At the HSE06-D3(BJ)//r2SCAN+rVV10 level, the etch step (*N)2SiF2 + HF(g) → (*N)SiF3 + *NH (HF breaking the Si-N back bond; once the site has reacted with 1 HF) on β-Si3N4(10-10) (NH2: 4.5 nm⁻², NH: 4.5 nm⁻²) (1.32 nm² cell) (remark: not checked against measurements; other bonds change too) shows a reaction energy (from the separated reactants to the product, at the best site found) of -1.17 eV.